{"formula": "CaTlSCl", "sg": "R3m", "case": "nanosheet, 2 layers thick", "xc": "HSE06", "electron effective mass [electron masses]": 0.89}
{"formula": "In2Si2TeS5", "case": "nanosheet", "xc": "PBEsol", "remark": "doubtful", "electron effective mass [electron masses]": 0.54}
{"formula": "YHBrI", "sg": "P63mc", "xc": "LDA", "electron effective mass [electron masses]": 0.80}
{"formula": "IrPTe", "sg": "Pmn21", "xc": "HSE06", "electron effective mass [electron masses]": 0.48}
{"formula": "Rb2NiH4", "sg": "I4/mmm", "xc": "LDA", "electron effective mass [electron masses]": 0.70}
{"formula": "Cs2NaMnH6", "sg": "P-3m1", "xc": "r²SCAN+rVV10", "electron effective mass [electron masses]": 1.50}
{"formula": "Cu2ZnCdGa2S6", "sg": "P1", "xc": "LDA", "electron effective mass [electron masses]": 0.09}
{"formula": "CrSeI", "sg": "P21/m", "case": "nanosheet, 2 layers thick", "xc": "HSE06", "electron effective mass [electron masses]": 0.44}
{"formula": "Pb2Hf5ZrO14", "sg": "Pm", "xc": "PBEsol", "electron effective mass [electron masses]": 0.82}
{"formula": "CsKI2O6", "sg": "Pm", "xc": "r²SCAN", "electron effective mass [electron masses]": 0.56}
{"formula": "RbLi2F3", "sg": "Immm", "xc": "PBEsol", "electron effective mass [electron masses]": 0.56}
{"formula": "LiAgSO4", "sg": "I-4", "xc": "WC", "electron effective mass [electron masses]": 0.80}
{"formula": "InGaSe3", "sg": "Cmc21", "case": "nanosheet, 2 layers thick", "xc": "rVV10", "electron effective mass [electron masses]": 0.12}
{"formula": "SrMg5Se2S4", "sg": "C2", "xc": "LDA", "remark": "doubtful", "electron effective mass [electron masses]": 0.41}
{"formula": "HfTiSnSe2S4", "sg": "Cm", "xc": "rev-vdW-DF2", "remark": "doubtful: the gap is so narrow that the bands may be inverted", "electron effective mass [electron masses]": 0.74}
{"formula": "SnZnS2", "sg": "Cm", "case": "sheet, 1 layer", "xc": "rVV10", "electron effective mass [electron masses]": 0.36}